Calculated properties

Within mBEEF, a (10-10)-oriented surface of hexagonal Fe3As (space group P63/mmc) (13.0 Å thick layer) is found to have an average DOS within approximately ±0.2 eV of the Fermi level of 0.493 states/eV per atom, a spin polarisation near the Fermi level of -14.48 % and a largest local spin magnetic moment μ_spin of 2.748 μ_B.
CoPtGe4 (space group R-3m) was studied in r²SCAN+rVV10, where its V/N equals 16.2 Å³/atom.